Formula & Symmetry & Functional & Remark & Formation energy [eV/atom] \\
\hline
RbSbO2 & C2/c & optB88-vdW & doubtful: it includes the strain energy of another functional's geometry & -1.64 \\
La2NiGa & R3m, No. 160 & MACE-MPA-0 (machine-learned potential) & doubtful: it relaxed to a cell whose proportions differ from the given one's by over 8% & -0.42 \\
HfNi4 & I4/m, No. 87 & MACE-MPA-0 (machine-learned potential) & - & -0.33 \\
ordered SrS0.5Se0.5 & R3m, No. 160 & DFT (PBEsol) & - & -2.05 \\
GaAlNP & P2221, No. 17 & DFT (r2SCAN) & - & -0.60 \\
AgAlSeS & I212121, No. 24 & PET-OMAD-S (machine-learned potential) & - & -0.66 \\
Co6Zn3Sn2Pb & Immm, No. 71 & DFT (r2SCAN) & - & 0.20 \\
MoRh2Zn & P4/mmm & optB86b-vdW & - & -0.32 \\